Simulation summary

K₄UNb₃O₁₂ in Im-3m; r2SCAN+U shifted to the HSE06 gap; direct absorption at 589 nm 0.00 per μm; efficiency of an ideal solar cell 0.5 μm thick by direct absorption 0.8 %